Simulation summary

1. amorphous In-Ga-Zn-O (In:Ga:Zn = 3:1:2), O atom (of a hydroxyl; neighbours In at 2.17 Å (which has 6 O), In at 2.19 Å (5 O); H at 0.981 Å; 0.98 Å from the defect) at interstitial H (charge -1; as a hydroxyl; nearest metals In at 2.6 Å, In at 2.7 Å, In at 3.0 Å, In at 3.0 Å and In at 3.1 Å): HSE06 ΔSCF on r²SCAN geometries (remark: a learned potential made the glass; the structure isn't a minimum in HSE06; it may ionize in a larger cell; metals trap two of the electrons, and in HSE06 such forms are almost never as stable as charge +1; includes a lasting rearrangement of the glass; without the cell's charged background, about 0.2 eV higher per unit of positive charge) O 1s binding energy relative to the average for oxygen in the defect-free film 1.07 eV
2. dried amorphous SiO2 surface with strained, exposed Si and a free OH density of 1.4 nm⁻², O atom (in C2F3O2; bonded to C) of reacted CF3COOH (split into C2F3O2 (on Si) and H (on O)), coverage 0.69 per nm²: PBEsol ΔSCF on r²SCAN+rVV10 geometries (remark: not checked against measurements; one small patch, and a learned potential made the glass; the surface is metastable, as it has a lower form; other products may be lower) O 1s core-level shift (CLS) from the line of O bound to C in gas-phase CF3COOH -0.67 eV
3. Al2O3/In0.5Ga0.5As(001) with the substrate ending in a cation plane, O atom (bonded to 3 Al at 1.80 to 1.96 Å; 2.7 Å from the defect's centre; 2.6 Å into the amorphous Al2O3 from the interface) at an O vacancy (charge +2; 3.3 Å into the amorphous Al2O3 from the interface) in a stack: HSE06 ΔSCF (remark: atoms' shifts narrowly missed their lab check; one small model of the interface; the alloy is an ordered stand-in) O 1s CLS vs. mean BE inside defect-free a-Al2O3 0.22 eV
4. rutile SnO2 [No. 136], bismuth on the tin site (Bi(Sn)), charge -1, atom: O with 2 Sn at 2.00 to 2.01 Å and 1 Bi at 2.27 Å, 2.3 Å from the defect: r²SCAN ΔSCF (remark: such values missed their lab check) ΔBE(O 1s) vs. defect-free bulk -1.02 eV, initial-state O 1s binding-energy shift with respect to the pristine crystal -0.85 eV, screening contribution to the O 1s binding-energy shift with respect to the pristine crystal -0.17 eV
5. baddeleyite-type HfO2, aluminum on the hafnium site (Al(Hf)), charge -1, atom: O with 3 Hf at 2.05 to 2.10 Å, 2.8 Å from the defect: r²SCAN ΔSCF (remark: such values missed their lab check) O 1s XPS chemical shift vs. the equivalent site in the defect-free crystal -0.87 eV, O 1s binding energy minus its site-averaged value in the defect-free lattice -0.63 eV, O 1s initial-state CLS vs. the equivalent site in defect-free bulk -0.90 eV, ΔEB(O 1s) due to final-state effects (vs. the same site in the pristine host) 0.03 eV
6. Si(001) with an overlayer of Si4O5N2, O atom (bonded to 2 Si at 1.67 to 1.70 Å with an angle of 151°; 1.4 Å from the defect's centre; 0.1 Å into the Si from the interface) at a Si vacancy (charge 0; 0.6 Å into the Si from the interface) in a stack: HSE06 ΔSCF (remark: atoms' shifts narrowly missed their lab check; one small model of the interface; atoms move off their sites) defect-induced shift in the O 1s binding energy of the same atom -0.11 eV
7. tetragonal SrTiO3 [No. 140], vacancy–vacancy complex (V(O)–V(Sr)), charge 0, on the O site with 2 Ti at 1.96 Å and 4 Sr at 2.67 to 2.85 Å, atom: O with 2 Ti at 1.91 to 1.96 Å and 3 Sr at 2.74 to 2.81 Å, 2.8 Å from the defect: PBEsol ΔSCF on r²SCAN geometries (remark: such values missed their lab check) O 1s XPS chemical shift vs. the equivalent site in the defect-free crystal 0.14 eV, O 1s binding energy minus its site-averaged value in the defect-free lattice 0.14 eV
8. amorphous InGaZnO4, O atom (of a hydroxyl; neighbours Zn at 2.04 Å (which has 4 O), In at 2.10 Å (4 O); H at 0.992 Å; 0.99 Å from the defect) at interstitial H (charge -1; as a hydroxyl; nearest metals Zn at 2.6 Å, Ga at 2.7 Å, In at 2.7 Å, Zn at 2.8 Å and Ga at 2.8 Å): LAK ΔSCF on r²SCAN geometries (remark: a learned potential made the glass; metals trap two of the electrons, and in HSE06 such forms are almost never as stable as charge +1; without the cell's charged background, about 0.2 eV higher per unit of positive charge) O 1s binding energy relative to the average for oxygen in the defect-free film 0.90 eV
9. bare NiAl(110), O atom (bonded to C, and to Al of the surface; one of 2 alike) of intact adsorbed Mo(CO)6, coverage 1.08 per nm²: RPBE ΔSCF on r²SCAN+rVV10 geometries (remark: not checked against measurements; at best metastable, as a reacted form is lower) O 1s XPS chemical shift (work function of the adsorbate-free surface added) from O bound to C in gas-phase molybdenum hexacarbonyl -3.32 eV
10. amorphous In-Ga-Zn oxide (In:Ga:Zn = 2:3:1), O atom (neighbours Ga at 1.88 Å (which has 4 O), Zn at 1.94 Å (4 O), In at 2.33 Å (5 O); 1.53 Å from the defect) at an O vacancy (charge +2; the missing O was bonded to 2 In, 1 Ga and 1 Zn; nearest metals Ga at 1.7 Å, Zn at 2.1 Å, In at 2.4 Å, In at 2.5 Å and In at 3.5 Å): r²SCAN ΔSCF (remark: not checked against measurements; a learned potential made the glass; includes a lasting rearrangement of the glass; without the cell's charged background, about 0.2 eV higher per unit of positive charge) O 1s binding energy relative to the average for oxygen in the defect-free film 0.32 eV
11. beta-Ga2O3, indium on the gallium site (In(Ga)), charge 0, on the Ga site with 6 O at 1.94 to 2.07 Å, atom: O with 2 Ga at 1.82 Å and 1 In at 2.07 Å, 2.1 Å from the defect: PBEsol ΔSCF on r²SCAN geometries (remark: such values missed their lab check) O 1s XPS chemical shift vs. the equivalent site in the defect-free crystal -0.13 eV, O 1s binding energy minus its site-averaged value in the defect-free lattice -0.02 eV
12. amorphous SiO2 between W(110) electrodes with 1.8 more O per nm², O atom (bonded to 3 W at 2.00 to 2.12 Å; 1.1 Å outside the electrode's outer plane) in a stack: r²SCAN ΔSCF (remark: atoms' shifts narrowly missed their lab check; one small model of the interface; the stack has a lower, rebuilt form; the shift's zero is unsure by a few tenths of an eV) O 1s core-level shift with respect to the mean binding energy in a-SiO2 3–5.5 Å from the metal -2.07 eV
13. ordered Hf0.5Zr0.5O2 [No. 7], nitrogen interstitial defect (N(i)), polar orthorhombic phase, Hf and Zr in alternate (001) planes, charge -1, on the O site with 2 Zr at 2.04 to 2.16 Å and 1 Hf at 2.13 Å, atom: O with 1 N at 1.48 Å, 3 Zr at 2.22 to 2.77 Å and 2 Hf at 2.36 to 2.87 Å, part of the defect: HSE06 ΔSCF on r²SCAN geometries (remark: such values missed their lab check) O 1s binding energy minus its site-averaged value in the defect-free lattice 0.97 eV
14. amorphous In2O3 (a-In2O3), O atom (neighbours In at 2.01 Å (which has 6 O), In at 2.08 Å (5 O), In at 2.10 Å (5 O); 2.43 Å from the defect) at interstitial H (charge -1; as H on metal; nearest metals In at 1.8 Å, In at 1.9 Å, In at 3.2 Å, In at 3.3 Å and In at 3.4 Å): LAK ΔSCF on r²SCAN geometries (remark: not checked against measurements; a learned potential made the glass; usually not the lowest form at this charge; includes a lasting rearrangement of the glass; without the cell's charged background, about 0.2 eV higher per unit of positive charge) O 1s binding energy relative to the average for oxygen in the defect-free film -0.58 eV
15. bare Cu(111) surface, O atom (bonded to C and Hf; one of 2 alike) of intact adsorbed Hf(OMe)4, coverage 1.14 per nm²: PBEsol ΔSCF on r²SCAN+rVV10 geometries (remark: not checked against measurements; the hole is probably overscreened in this small cell; a charge-transfer final state, so the main line may lie higher) core-level O 1s binding-energy shift (relative to O bonded to C and Hf in gaseous Hf(OMe)4, after adding the adsorbate-free surface's work function) -0.75 eV
16. non-crystalline Al2O3 layer over a non-crystalline SiO2 underlayer, O atom (bonded to 3 Al at 1.80 to 1.87 Å; 2.7 Å from the defect's centre; 4.6 Å into the amorphous Al2O3 from the interface) at an O vacancy (charge +2; 4.4 Å into the amorphous Al2O3 from the interface) in a stack: r²SCAN ΔSCF on HSE06 geometries (remark: atoms' shifts narrowly missed their lab check; one small model of the interface; includes a wider rearrangement of the stack) defect-induced shift in the O 1s binding energy of the same atom 2.92 eV
17. amorphous In-Ga-Zn-O (In:Ga:Zn = 2:1:1), O atom (neighbours Zn at 2.01 Å (which has 4 O), In at 2.08 Å (5 O), In at 2.09 Å (5 O); 2.56 Å from the defect) at an O vacancy holding one H (charge +1; as H on metal; the missing O was bonded to 1 In and 2 Ga; nearest metals Ga at 1.8 Å, In at 2.0 Å, Ga at 2.7 Å, Zn at 3.2 Å and In at 3.3 Å): LAK ΔSCF on r²SCAN geometries (remark: not checked against measurements; a learned potential made the glass; without the cell's charged background, about 0.2 eV higher per unit of positive charge) O 1s binding energy relative to the average for oxygen in the defect-free film -0.02 eV
18. α-Al2O3 [No. 167], lanthanum–hydrogen complex (La(Al)–H(i)), charge -1, atom: O with 3 Al at 1.74 to 1.91 Å, 1 La at 2.16 Å and 1 O at 2.27 Å, 2.0 Å from the defect: HSE06 ΔSCF on r²SCAN geometries (remark: such values missed their lab check) ΔBE(O 1s) vs. defect-free bulk -1.25 eV
19. amorphous In-Ga-Zn oxide (In:Ga:Zn = 4:1:1), O atom (neighbours Ga at 1.91 Å (which has 4 O), Zn at 2.04 Å (4 O), In at 2.14 Å (5 O), In at 2.21 Å (6 O); 3.8 Å from the defect) at an O vacancy (charge +2; the missing O was bonded to 2 In, 1 Ga and 1 Zn; nearest metals Ga at 2.3 Å, In at 2.3 Å, In at 2.5 Å, Zn at 2.7 Å and In at 3.6 Å): HSE06 ΔSCF on r²SCAN geometries (remark: not checked against measurements; a learned potential made the glass; includes a lasting rearrangement of the glass; without the cell's charged background, about 0.2 eV higher per unit of positive charge) O 1s binding energy relative to the average for oxygen in the defect-free film 0.74 eV
20. In-Zn-O in the amorphous phase (In:Zn at. ratio 1:1), O atom (of a hydroxyl; neighbours Zn at 1.96 Å (which has 5 O), Zn at 2.05 Å (4 O), In at 2.25 Å (5 O); H at 0.976 Å; 0.98 Å from the defect) at interstitial H (charge +1; as a hydroxyl; nearest metals Zn at 2.3 Å, Zn at 2.5 Å, In at 2.7 Å, Zn at 2.7 Å and In at 2.9 Å): LAK ΔSCF on r²SCAN geometries (remark: a learned potential made the glass; includes a lasting rearrangement of the glass; without the cell's charged background, about 0.2 eV higher per unit of positive charge) O 1s binding energy relative to the average for oxygen in the defect-free film 2.18 eV
21. amorphous In-Ga-Zn-O (In:Ga:Zn = 10:1:1), O atom (neighbours Zn at 1.94 Å (which has 4 O), Ga at 1.99 Å (5 O), In at 2.19 Å (6 O), In at 2.37 Å (6 O); 1.52 Å from the defect) at an O vacancy (charge +2; the missing O was bonded to 3 In and 1 Zn; nearest metals Zn at 2.1 Å, In at 2.2 Å, In at 2.3 Å, In at 2.3 Å and Ga at 3.4 Å): r²SCAN ΔSCF (remark: not checked against measurements; a learned potential made the glass; without the cell's charged background, about 0.2 eV higher per unit of positive charge) O 1s binding energy relative to the average for oxygen in the defect-free film 0.34 eV
22. non-crystalline ZrO2 layer over a non-crystalline Al2O3 underlayer, O atom (bonded to 4 Zr at 2.12 to 2.29 Å; 4.4 Å into the amorphous ZrO2 from the interface) in a stack: PBEsol ΔSCF on HSE06 geometries (remark: atoms' shifts narrowly missed their lab check; one small model of the interface) O 1s core-level shift with respect to the mean binding energy in the a-ZrO2 interior 0.27 eV, initial-state shift ΔEB of the O 1s level relative to its mean in the interior of the amorphous ZrO2 0.25 eV, ΔBE(O 1s) from final-state screening (vs. a-ZrO2 interior average) 0.02 eV
23. amorphous In-Ga-Zn oxide (In:Ga:Zn = 2:1:2), O atom (of a hydroxyl; neighbours In at 2.10 Å (which has 6 O), Zn at 2.15 Å (5 O), In at 2.38 Å (5 O); H at 1.003 Å; 1.0 Å from the defect) at an O vacancy holding two H (charge +2; as one H on metal and a hydroxyl; the missing O was bonded to 2 In and 2 Zn; nearest metals In at 2.2 Å, In at 2.6 Å, Zn at 2.7 Å, Zn at 3.0 Å and In at 3.8 Å): LAK ΔSCF on r²SCAN geometries (remark: a learned potential made the glass; the structure isn't a minimum in HSE06; without the cell's charged background, about 0.2 eV higher per unit of positive charge) O 1s binding energy relative to the average for oxygen in the defect-free film 1.15 eV
24. Al2O3 on Al0.25Ga0.75N(0001), O atom (bonded to 3 Al at 1.84 to 1.90 Å; 3.0 Å from the defect's centre; 5.3 Å into the amorphous Al2O3 from the interface at the Ga face (0001) of Al0.25Ga0.75N) at an O vacancy (charge 0; 4.8 Å into the amorphous Al2O3 from the interface at the Ga face (0001) of Al0.25Ga0.75N) in a stack: r²SCAN ΔSCF on HSE06 geometries (remark: atoms' shifts narrowly missed their lab check; one small model of the interface; the glass has partly ordered; atoms move off their sites) defect-induced shift in the O 1s binding energy of the same atom -0.35 eV
25. bare MgO(100), O atom (bonded to H and O, and to Mg of the surface; donating an H bond to O; one of 2 alike) of intact adsorbed H2O2, coverage 0.71 per nm²: HSE06 ΔSCF on r²SCAN+rVV10 geometries (remark: not checked against measurements; less sure, as electrons probably drifted into a level that the hole pulls down) O 1s BE shift (ref. O bound to H and O in H2O2 gas) -3.10 eV
26. Si(110) with an overlayer of SiO2, O atom (bonded to 2 Si at 1.61 to 1.62 Å with an angle of 153°; 2.5 Å from the defect's centre; 4.9 Å into the amorphous SiO2 from the interface) at an O vacancy (charge 0; 5.5 Å into the amorphous SiO2 from the interface) in a stack: r²SCAN ΔSCF on HSE06 geometries (remark: atoms' shifts narrowly missed their lab check; one small model of the interface) defect-induced shift in the O 1s binding energy of the same atom -0.13 eV
27. amorphous In-Ga-Zn oxide (In:Ga:Zn = 1:3:6), O atom (neighbours Ga at 1.84 Å (which has 4 O), Ga at 1.87 Å (5 O), Zn at 1.92 Å (4 O)), defect-free, quenched sample 4: r²SCAN ΔSCF (remark: not checked against measurements; a learned potential made the glass) O 1s binding energy relative to the average for oxygen in the defect-free film 0.30 eV
28. sinoite (Si2N2O), vacancy–hydrogen complex (V(N)–H(i)), charge -2, atom: O with 2 Si at 1.59 to 1.78 Å, 2.4 Å from the defect: HSE06 ΔSCF on r²SCAN geometries (remark: such values missed their lab check) ΔBE(O 1s) vs. defect-free bulk -2.79 eV
29. amorphous In-Ga-Zn-O (In:Ga:Zn = 5:1:3), O atom (neighbours Ga at 1.88 Å (which has 5 O), Zn at 1.90 Å (3 O), In at 2.22 Å (6 O), In at 2.51 Å (6 O); 3.14 Å from the defect) at an O vacancy holding one H (charge +1; as H on metal; the missing O was bonded to 1 Ga and 2 Zn; nearest metals Ga at 1.8 Å, Zn at 2.0 Å, Zn at 2.3 Å, Zn at 2.9 Å and Zn at 3.2 Å): r²SCAN ΔSCF (remark: not checked against measurements; a learned potential made the glass; without the cell's charged background, about 0.2 eV higher per unit of positive charge) O 1s binding energy relative to the average for oxygen in the defect-free film 0.41 eV
30. Si(100)-(2×1):H,OH with one of each on every dimer and all OH along the same edge of the row, O atom (in ClMoO2; bonded to Mo; one of 2 alike) of the adsorbed product of the step O-H* + MoO2Cl2 → O-MoO2Cl* + HCl, coverage 0.85 per nm²: HSE06 ΔSCF on r²SCAN+rVV10 geometries (remark: not checked against measurements; the product may have lower forms; less sure, as electrons probably drifted into a level that the hole pulls down) O 1s core-level shift (CLS) from the line of O bound to Mo in gas-phase MoO2Cl2 -2.99 eV
31. amorphous In-Ga-Zn-O (In:Ga:Zn = 1:2:1), O atom (neighbours Ga at 1.81 Å (which has 4 O), In at 2.10 Å (5 O), In at 2.19 Å (6 O); 2.87 Å from the defect) at an O vacancy (charge +2; the missing O was bonded to 1 In, 1 Ga and 1 Zn; nearest metals Zn at 2.1 Å, Ga at 2.7 Å, In at 2.9 Å, Zn at 3.4 Å and Ga at 3.5 Å): HSE06 ΔSCF on r²SCAN geometries (remark: not checked against measurements; a learned potential made the glass; includes a lasting rearrangement of the glass; without the cell's charged background, about 0.2 eV higher per unit of positive charge) O 1s binding energy relative to the average for oxygen in the defect-free film 0.09 eV
32. amorphous In-Ga-Zn-O (In:Ga:Zn = 1:4:1), O atom (neighbours Ga at 1.85 Å (which has 5 O), Ga at 1.93 Å (6 O), In at 2.31 Å (5 O); 2.59 Å from the defect) at interstitial H (charge -1; as H on metal; nearest metals In at 1.9 Å, In at 2.0 Å, Zn at 2.8 Å, In at 2.9 Å and Ga at 3.2 Å): LAK ΔSCF on r²SCAN geometries (remark: not checked against measurements; a learned potential made the glass; usually not the lowest form at this charge; without the cell's charged background, about 0.2 eV higher per unit of positive charge) O 1s binding energy relative to the average for oxygen in the defect-free film -1.07 eV